Calculated properties

BaBiZnF7 [P21/c] by r2SCAN+rVV10 -> calculated minimum vertical gap between the valence and conduction bands 5.75 eV
Ag2MgGeSe4 [Pc] by r2SCANh -> calculated minimum vertical gap between the valence and conduction bands 1.77 eV, calculated band gap including spin-orbit coupling 1.70 eV, ρ 5.06 g/cc, formation energy ΔEcp relative to the most competing phases 5 meV atom⁻¹